Computed values

SCAN run on WMoTe4 (Cm), +2% biaxial strain in the (100) plane finished: theoretical smallest direct gap = 0.984 eV
LDA run on orthorhombic PbCsCl2I (Pmmm) (remark: doubtful: it includes the strain energy of another functional's geometry) finished: formation energy = -1.47 eV per atom
LDA run on trigonal Cd3SSeTe (P3m1) finished: formation energy = -0.47 eV per atom
GGA-PBE run on hexagonal AlHf6SiC4 (P-6m2) finished: density = 10.84 g/cm³, mean distance to the nearest neighbour = 2.373 Å, lattice constant a = 3.295 Å, lattice constant c = 19.13 Å, mean distance from the Hf site to its first shell of neighbours = 2.296 Å